Simulation summary

With r2SCAN+U, we obtain for Zn11Mn6Fe6O32 (C2/m) a bulk elastic modulus of 175 GPa.
Calculations on GeSi7 (P-43m) with DFT (r2SCAN) yield a bulk elastic modulus of 94 GPa.
With DFT (r2SCAN), we obtain for Ti2GaSnC (R3m) a bulk elastic modulus of 124 GPa.
Calculations on Ta3Co2Ir9Zn4 (Cmmm) with DFT (r2SCAN) yield a bulk elastic modulus of 226 GPa.
Calculations on bismuth orthoborate (P63) with DFT (r2SCAN) yield a bulk elastic modulus of 67 GPa.
Calculations on La12W4O25Cl10 (P1) with r2SCAN+rVV10 yield a bulk elastic modulus of 93 GPa.
With DFT (r2SCAN), we obtain for Ta3CdP2S2 (P-62m) a bulk elastic modulus of 95 GPa.
Calculations on Ba2AuAs (Fm-3m) with DFT (r2SCAN) yield a bulk elastic modulus of 39 GPa.
Calculations on TlMg2AlTe4 (I-42m) with r2SCAN+rVV10 yield a bulk elastic modulus of 29 GPa.
With DFT (r2SCAN), we obtain for Lu7AgGe4O20 (P1) a bulk elastic modulus of 92 GPa.
With r2SCAN+rVV10, we obtain for Ba2TeS (R-3m) a bulk elastic modulus of 38 GPa.
Calculations on CsAuTeS2 (C2/m) with r2SCAN+rVV10 yield a bulk elastic modulus of 19 GPa.